Simulation summary

When the etch step (*N)2SiF2 + NH3(g) → (*N)SiF2(NH2) + *NH (NH3 breaking the Si-N back bond; once the site has reacted with 1 HF; the site also has a dative bond to *NH2) on β-Si₃N₄(0001) passivated by 6.0 NH₂ and 6.0 NH per nm² (1.50 nm² supercell) is calculated with transition-state theory on r²SCAN+rVV10 (remark: this method missed its lab check on barriers), the log10 of the rate per empty site in s⁻¹ for gas-phase reactant at 1 Torr crossing the barrier at 25 °C is -16.8, the log10 of the rate per empty site in s⁻¹ for gas-phase reactant at 1 Torr crossing the barrier at 250 °C is -8.9, the log10 of the rate per empty site in s⁻¹ for gas-phase reactant at 1 Torr crossing the barrier at 600 °C is -4.6, the log10 of the rate constant (s⁻¹) from the adsorbed state at 25 °C is -13.4, the log10 of the rate constant (s⁻¹) from the adsorbed state at 250 °C is -2.9 and the log10 of the rate constant (s⁻¹) from the adsorbed state at 600 °C is 2.7.

We ran LAK on r²SCAN geometries on a Zn atom (neighbours O at 1.84, 1.90 and 1.93 Å; H at 1.74 Å; nearest metal Ga at 2.91 Å; 1.74 Å from the defect) at interstitial H (charge 0; as H on metal; nearest metals Zn at 1.7 Å, In at 2.6 Å, In at 2.8 Å, In at 3.0 Å and Ga at 3.2 Å) in reduced-density amorphous InGaZnO₄ (ρ = 4.75 g cm⁻³) (remark: a learned potential made the glass; the structure isn't a minimum in HSE06; the isotropic part lacks core polarization; this form is never the stable one in HSE06) and found that its zinc-67 isotropic hyperfine constant is -65.0 MHz, its smallest-magnitude principal value of the ⁶⁷Zn hyperfine tensor is -38.2 MHz, its ⁶⁷Zn hyperfine coupling A_yy (intermediate-magnitude principal value) is -73.8 MHz and its principal ⁶⁷Zn hyperfine coupling constant of largest magnitude is -83.0 MHz.

When CH₃Br_ads → CH₃_ads + Br_ads on silicon-terminated Mo₃Si(110) is calculated with r²SCAN+rVV10//rev-vdW-DF2 (remark: not checked against measurements), the ΔE_r (each adsorbed species calculated separately) is -1.30 eV.

When the reaction Mo(PhEt)2 → C16H19Mo* + H* (by C-H scission; Mo(PhEt)2 = bis(ethylbenzene)molybdenum) at a full inhibitor layer of butanal (bound by butanal → C4H7O* + ½ H2; 4.0 per nm²) on clean W(110) (surface cell area 1.48 nm²) is calculated with r²SCAN+rVV10 (remark: not checked against measurements), the apparent activation energy relative to the separated reactants is 1.37 eV, the activation barrier relative to the adsorbed state is 2.18 eV, the increase in TS energy caused by the inhibitor, relative to the uninhibited surface, each at its best site is 5.27 eV and the reaction energy to the adsorbed products, relative to the separated reactants is 0.35 eV.

When gaseous Mn(EtCp)2 (name: bis(ethylcyclopentadienyl)manganese) is calculated with B2GP-PLYP-D3(BJ)//ωB97X-D3(BJ) (remark: a ground state's spin is unsure), the electronic energy of the sextet relative to the doublet is -0.04 eV.

We ran hybrid DFT (HSE06) on a Be atom occupying a Zn lattice site in zinc oxide (atoms exchanged with reservoirs of the pure elements) (remark: not checked against measurements) and found that its E_form (E_F at midgap) is -2.09 eV, its most stable charge state with the Fermi level at midgap is 0.00 e and its defect formation energy at the valence band maximum (q = 0) is -2.09 eV.

We ran DFT (r2SCAN) on the asymmetric 41.0° grain boundary (1 -11 7)/(3 -3 1) (Σ57) in fcc Ir and found that its V_exc per unit area is 0.41 angstrom and its nearest-neighbour Ir–Ir spacing (minimum) is 2.39 angstrom.

When gaseous MoCl(NH2) (name: amidochloromolybdenum) is calculated with ωB97M-V without VV10//ωB97X-D3(BJ), the dipole moment μ is 3.32 D.

We ran rev-vdW-DF2 on surface-bound SiH on the (321) facet of molybdenum (supercell area of 1.11 nm²) and found that its E_f per adsorbate at 0.9 nm⁻² (average, referenced to SiH₄(g) and H₂(g)) is -1.89 eV, its E_f per adsorbate at 3.6 nm⁻² (average, referenced to SiH₄(g) and H₂(g)) is -1.81 eV, its E_f per adsorbate at 5.4 nm⁻² (average, referenced to SiH₄(g) and H₂(g)) is -1.70 eV, its E_f per adsorbate at 7.2 nm⁻² (average, referenced to SiH₄(g) and H₂(g)) is -1.61 eV, its E_f per adsorbate at 9.0 nm⁻² (average, referenced to SiH₄(g) and H₂(g)) is -1.53 eV and its E_f per adsorbate at 10.8 nm⁻² (average, referenced to SiH₄(g) and H₂(g)) is -1.50 eV.

When the gas-phase ion-pair formation e⁻ + SiF4(thf) → SiF3(thf)⁺ + F⁻ + e⁻ (thf: tetrahydrofuran) is calculated with ωB97M-V//ωB97X-D3(BJ) (remark: not checked against measurements), the thermochemical onset at 0 K is 8.45 eV.

When the gas-phase silylation Rh(acac)(cod) + SiH4 → Rh(SiH3)(cod) + Hacac (Hacac: acetylacetone (enol), acac: acetylacetonate, cod: 1,5-cyclooctadiene) is calculated with ωB97X-D3(BJ), the TS entropy at 298 K and 1 bar relative to separated reactants (singlet pathway, step 1 of 2) is -147.3 J/(mol K) and the ZPE(TS) − ΣZPE(separated reactants) for step 1 of 2 on the singlet path is 7.7 kJ mol⁻¹.

When Co migration by the vacancy mechanism in TiN (Fm-3m) (on Ti's site, paired with a vacancy of Ti) is calculated with optB86b-vdW on r²SCAN geometries (remark: not checked against measurements; activation energies built on it missed their lab check), the activation energy for migration in three dimensions is 3.07 eV and the highest saddle-point energy for solute jumps, relative to the most stable solute–vacancy pair is 1.35 eV.

When GaMe3 adsorbed on fluorinated bixbyite In2O3(111), with 3.4 bridging F per nm² (associative (non-dissociative) adsorption at 0.56 nm⁻²) is calculated with ωB97M-V//r²SCAN+rVV10 (remark: not checked against measurements; at best metastable, as a reacted form is lower in r2SCAN+rVV10), the E_ads (negative for stable adsorption) is -1.37 eV.

We ran HSE06-D3(BJ)//r²SCAN+rVV10 on H2O adsorbed on a full inhibitor layer of ethanol (bound by EtOH + OH* → C2H5O* + H2O; 5.9 per nm²) on amorphous HfO₂ film surface with an areal OH density of 6.7/nm² (surface cell area 1.19 nm²) (remark: r2SCAN+rVV10 missed its lab check on layers' densities and losses; one patch of a glass that a learned potential made; the reference surface relaxed to a lower form) and found that its molecular ΔE_ads (negative for binding) is -0.98 eV.

We ran r²SCAN+rVV10//rev-vdW-DF2 on the decomposition of surface-bound CH₃NCH₂O to surface-bound CH₃NCH₂ and oxygen adatom on Cu(111) (remark: not checked against measurements) and found that its ΔE_r (each adsorbed species calculated separately) is 0.28 eV.

We ran ωB97X-D3(BJ) on gaseous HfCl2(OH)⁻ (singlet, anion of: dichloro(hydroxo)hafnium) and found that its center-to-ligand Hf-Cl separation is 2.406 angstrom, its internuclear separation R(Hf–O) is 1.960 angstrom, its Cl–Hf–Cl angle is 129 deg and its bond angle ∠(Cl–Hf–O) is 115 deg.